First-principles data

r2SCAN predicts that Nb at the Σ11 (113)[1-10] symmetric tilt grain boundary of fcc Cu (1 solute atom per 0.85 nm²) (remark: not checked against measurements) has a solute segregation energy at the as-cleaved fracture surface, no redistribution to more stable sites, relative to a substitutional site in bulk Cu (negative means attraction to the surface) of 0.52 eV.